Y2Ni4Ga3Sn in P-4m2 by r2SCAN => net magnetic moment μ 0.07 μ_B/atom
trigonal Y2MgRh3 intermetallic in P-3m1, no. 164 by r2SCAN => density of electronic states at εF 0.30 per eV per atom
NaAlH4 in I41/a by r2SCAN => pressure coefficient of the band gap dE_g/dP -41.0 meV/GPa, theoretical dE_g/d ln V 0.84 eV, theoretical V(∂Eg^dir/∂V) 1.02 eV, hydrostatic bulk modulus 20.5 GPa
RbPuNbO6 in C2 by r2SCAN => E_form -2.67 eV per atom
tetragonal RhPtAg intermetallic in P4/nmm, no. 129 by r2SCAN => cell volume per atom 15.3 A^3/atom
monoclinic C3H5LiO4 in P2_1/c, no. 14 by r2SCAN+rVV10 => density-of-states mass md* for holes 8.9 m_e, effective density of states in the valence band at 300 K 6.7e+20 per cm³, splitting of the top two valence bands 0.00 eV
monoclinic Pt7Ga3 intermetallic in C2/m, no. 12 by r2SCAN => elastic stiffness C46 -5.5 GPa
monoclinic Ag3Au2Zn4 intermetallic in C2/m, no. 12 by r2SCAN => R(450 nm) 51 %, R(550 nm) 77 %, R(633 nm) 93 %, R(650 nm) 94 %
orthorhombic neodymium rhodium germanide NdRhGe2 in Cmcm, no. 63 by r2SCAN => optical dielectric constant (real part, 633 nm) -1.3, optical dielectric constant (imaginary part, 633 nm) 15
MnCo2Sn3 in Cmmm by r2SCAN => average volume of manganese atoms by Bader partitioning 12.2 Å³, average volume of cobalt atoms by Bader partitioning 13.7 Å³, average volume of tin atoms by Bader partitioning 22.6 Å³
β′-MoO3 by r2SCAN => electron occupation of the 4d subshell per molybdenum atom 3.3, DOS-weighted average of E − E_VBM over occupied Mo 4d states -4.18 eV, electron occupation of the 2p subshell per oxygen atom 4.7, DOS-weighted average of E − E_VBM over occupied O 2p states -2.51 eV
monoclinic PtPoBr2 in P2_1/m, no. 11 by r2SCAN+rVV10 => E_form -0.42 eV per atom